Simulation summary

With VASP (PBE), we obtain for silver containing trace antimony at 370 °C under an applied −1.5 GPa (remark: positive pressure is hydrostatic tension) a solute–vacancy pair binding energy (E_bind) of 0.289 eV, an exchange barrier Eex of 0.476 eV, a solute relaxation volume Ω_rel of 7.64 Å3 and a log10 impurity diffusivity [cm^2/s] of -12.67.